Calculated properties

Task: estimate the LDA result for the As1 Ba1 Cu1 (001) surface (P213, no. 198) (d_slab = 16.5 Å).
Answer: electron affinity χ 2.54 eV

Task: estimate the HSE06 result for the Ir1 Si1 Te1 (010) surface (P21/c, no. 14) (d_slab = 12.5 Å).
Answer: ionization energy 5.26 eV

Task: estimate the HSE06 result for the Hg2 In1 Rb1 Te4 (010) surface (I222, no. 23) (d_slab = 4.4 Å).
Answer: calculated smallest valence-to-conduction band gap at the same k-point 2.929 eV

Q: What does PBEsol give for the point defect Pb_Sb in Ru1 Sb3 Zr5 (P63/mcm, no. 193) (1 out of 12)?
A: The substitution energy is 0.75 eV.

Task: estimate the HSE06 result for the point defect P_Se (next to 4 Zn) in Cd1 S6 Se2 Zn7 (P1, no. 1) (1 out of 4).
Answer: calculated width of the largest electronic gap close to EF 2.118 eV and calculated gap between the highest occupied and lowest unoccupied levels 0.000 eV

Task: estimate the r2SCAN+SOC result for the Ga2 Pd6 Sc1 (010) surface (C2/m, no. 12) (d_slab = 4.5 Å).
Answer: density of states within about 0.2 eV of the Fermi energy 0.307 states/eV per atom

Task: estimate the PBEsol result for the point defect Au_Pd (q = 0) in Au1 Pd1 (C2/m, no. 12) (36-atom supercell, Au-rich conditions).
Answer: energy of formation -0.21 eV

Task: estimate the PBEsol result for a sheet of WMoS2Se2 (remark: doubtful).
Answer: ionization energy 5.94 eV

Q: What does r2SCAN give for a (110) film of MgScZr2 (about 9 Å thick, with Zn for the outermost Mg)?
A: The density of states within about 0.2 eV of the Fermi energy is 1.270 states/eV per atom.

Task: estimate the MS2 result for the (11-20) surface of PbSnTe2 (R3m) (4.4 Å film).
Answer: calculated smallest valence-to-conduction band gap at the same k-point 0.862 eV

Q: What does PBEsol give for Ag3 Na1 Ra2 S8 Si2 (P2, no. 3)?
A: The mh* (harmonic average over directions) is 0.618 mₑ and the median of the optical transition energies is 5.850 eV.

Task: estimate the r2SCAN result for the point defect Pd_Ti in N1 Ti1 (3.7% Pd-doped) (remark: doubtful: the cells may differ in a second way, such as a distortion that only some of them made, so their differences needn't come from the stated change).
Answer: density of states within about 0.4 eV of the Fermi energy 0.375 states/eV per atom